Simulation summary

[DFT-LDA] gallium arsenide (GaAs), Al-on-Ga substitution (AlGa), 1 in every 16 substituted (remark: doubtful: it includes the strain energy of another functional's geometry): substitution energy E_sub = -0.34 eV
[DFT-LDA] 2H-WSSe (space group P63mc), freestanding sheet, 3 ML (remark: doubtful): E_vac − E_VBM = 5.90 eV
[SevenNet-0 (machine-learned potential)] magnesium zinc oxide (MgZn3O4) (space group Cm): volume = 12.4 Å³ per atom
[DFT (PBE)] L11 NiCu (space group R-3m): volume = 11.4 Å³ per atom
[DFT-LDA] NaLiTaNbO6 (space group R3): volume = 11.0 Å³ per atom
[DFT (r2SCAN)] hafnium zirconium titanium oxide (HfZr2TiO8) (space group Cmm2), neutral O vacancy (VO) (site 2 of 4), 24-atom cell, μ_i = μ_i(pure element): E_form = 6.94 eV
[DFT (PBE)] (11-20)-oriented L11 PtPd surface, 7.0 Å thick: average nearest-neighbour interatomic distance = 2.673 Å, vertical distance between the film's topmost and bottommost nuclei = 5.507 Å, shortest nearest-neighbor distance = 2.604 Å
[LAK] Mo2SSe3 (space group P2/m), freestanding sheet, layer number N = 1 (remark: doubtful: it includes the strain energy of another functional's geometry): ΔE_f = -0.69 eV atom⁻¹
[DFT (PBEsol)] BiSbScFeO6 (space group R3): directionally averaged hole effective mass (harmonic mean) = 6.223 mₑ, largest on-site spin moment = 3.914 Bohr magnetons, ΔE_mix vs. R3 Bi2ScFeO6 and R3 Sb2ScFeO6 = -1.319 meV atom⁻¹
[DFT (PBEsol)] rock-salt ScSe (space group Fm-3m), (001) surface, 5.4 Å film: density of states within about 0.2 eV of the Fermi energy = 0.520 states/eV per atom
[Stillinger-Weber (force field)] CdZn3S2Te2 (space group Cmm2): shear modulus (VRH average) = 30.78 GPa, E_Hill = 81.12 GPa
[revPBE+D3(BJ)] Cd5HgS3Te3 (space group Pm): ΔE_f = -0.40 eV atom⁻¹
[revPBE] NiClI (space group R3m): largest on-site spin moment = 1.353 Bohr magnetons
[DFT (PBEsol)] Co4HfZrSi4 (space group C2/m), (010) surface, 5.5 Å film: surface formation energy = 2.86 J m-2
[DFT (PBEsol)] Zn5S4Te (space group I-4m2): a = 3.901 Å, c = 27.33 Å, crystal density = 4.654 g/cc, average nearest-neighbour interatomic distance = 2.362 Å, average nearest-neighbor distance around Zn (CN = 4) = 2.384 Å
[DFT (r2SCAN)] Ti-Ta-Nb-Co compound Ti2TaNbCo12 (space group I4/mmm) (remark: doubtful: it includes the strain energy of another functional's geometry): ΔE_f = -0.05 eV atom⁻¹
[DFT (r2SCAN)] magnesium zinc oxide (MgZnO2) (space group Cm), Mn-on-Mg substitution (MnMg) (site 1 of 2), 1 in every 9 substituted: M_tot per cell = 5 Bohr magnetons, largest on-site spin moment = 4.429 Bohr magnetons
[DFT (r2SCAN)] zirconium vanadium cobalt hydride (Zr2VCoH6) (space group Amm2): density of states within about 0.2 eV of the Fermi energy = 0.295 states/eV per atom, spin polarisation in the vicinity of the Fermi level = -29.39 %, largest on-site spin moment = 0.979 Bohr magnetons
[revTPSS] Li4GeO4 (space group Cmcm), Sb-on-Ge substitution (SbGe), 1 in every 4 substituted: M_tot per cell = 1 Bohr magnetons, largest on-site spin moment = 0.200 Bohr magnetons
[DFT-LDA] lead zirconium titanium oxide (Pb3ZrTi2O9) (space group Pm), neutral Pb vacancy (VPb) (8-fold site), 30-atom cell, μ_i = μ_i(pure element) (remark: doubtful: it includes the strain energy of another functional's geometry): E_form = 4.02 eV
[WC] Ga3P2As (space group P3m1), (11-20) surface, 5.8 Å film: surface formation energy = 0.83 J m-2
[DFT (PBE)] wurtzite SiC, neutral F interstitial defect (F_i), supercell size: 48 atoms, chemical potential limit: Si-rich (remark: doubtful: it includes the strain energy of another functional's geometry): E_form = 2.31 eV
[DFT (PBEsol)] Co-Cu compound Co2Cu (space group P-3m1), Zn-on-Co substitution (ZnCo), 1 in every 18 substituted: density of states within about 0.4 eV of the Fermi energy = 0.845 states/eV per atom, spin polarisation in the vicinity of the Fermi level = -57.49 %, M_tot per cell = 26.76 Bohr magnetons, largest on-site spin moment = 1.641 Bohr magnetons
[r2SCAN+rVV10] gallium scandium oxide (GaScO3) (space group P3m1), freestanding sheet, 4 ML (remark: doubtful: the k-mesh, or the interpolation on it, may be too coarse): E_vac − E_F = 4.08 eV
[optB86b-vdW] molybdenum carbide (MoC) (space group P63/mmc), Sn-on-Mo substitution (SnMo), 1 in every 18 substituted: density of states within about 0.4 eV of the Fermi energy = 0.358 states/eV per atom
[DFT (PBEsol)] TiSn2SiO8 (space group P3m1): volume = 24.3 Å³ per atom
[DFT-LDA] GeSi3C3Sn (space group P3m1), (11-20) surface, 6.7 Å film: electron affinity = 4.42 eV
[DFT (PBE)] (110)-oriented Pb3S2Se surface (space group I4/mmm), 9.1 Å thick: E_vac − E_VBM = 4.49 eV
[vdW-DF2] Hf2TiCN2 (space group P3m1), Cl-on-C substitution (ClC), 1 in every 4 substituted: density of states within about 0.4 eV of the Fermi energy = 0.344 states/eV per atom
[DFT (PBE)] Au (space group Im-3m), (111) surface, 3.7 Å film (remark: doubtful: it includes the strain energy of another functional's geometry): surface formation energy = 0.91 J m-2 [observed: Au (fcc, Fm-3m): mean surface energy = 1.4 J/m²]
[DFT-LDA] (11-20)-oriented Na2ClBr surface (space group R-3m), 11.9 Å thick: E_vac − E_VBM = 6.23 eV
[DFT (PBE)] Ba2SeS3 (space group P1): ΔE_f = -1.43 eV atom⁻¹